| Crystal | System | Theory | Remark | Result |
|---|---|---|---|---|
| substitutionally Nb-doped MgZnO₂ (Pmc21, 6.25% of Zn sites, 1.3×10²¹ cm⁻³) | ordered alloy, periodic array of neutral dopants, at the undoped r2SCAN lattice, no spin-orbit coupling | HSE06 on r2SCAN geometries | not checked against measurements; unreliable, as the coarse k-mesh may polarize the carriers falsely | spin splitting of the valence band edge (minority minus majority) 0.003 eV; spin splitting of the conduction band edge (minority minus majority) 0.065 eV |
| Ge-doped InP (F-43m, 6.25% of In sites substituted, 1.2×10²¹ cm⁻³) | periodic array of neutral dopants, at the undoped r2SCAN+rVV10 lattice, no spin-orbit coupling | HSE06 on r2SCAN geometries | not checked against measurements; unreliable, as the coarse k-mesh may polarize the carriers falsely; its carriers are neither clearly free nor bound | spin splitting of the valence band edge (minority minus majority) 0.020 eV |
| chlorine-doped 2H-MoS₂ (P63/mmc) at a doping concentration of 2.3×10²¹ cm⁻³ (6.25% of S sites) | bulk layered crystal, periodic array of neutral dopants, at the undoped r2SCAN+rVV10 lattice, site symmetry 3m, no spin-orbit coupling | HSE06 on r2SCAN+rVV10 geometries | not checked against measurements; another form is close in energy, and other methods may prefer it; unreliable, as the coarse k-mesh may polarize the carriers falsely | spin splitting of the valence band edge (minority minus majority) 0.104 eV |